Within r2SCAN, an extra Sn atom in porous organosilicate glass (SiCOH) with two methyl groups to three Si (q = 0, average of the lowest-energy sites of the cells) (remark: this method missed its lab check; the glass is a bond-switching model) is found to have a distance between Sn and the closest atom of 1.78 Å.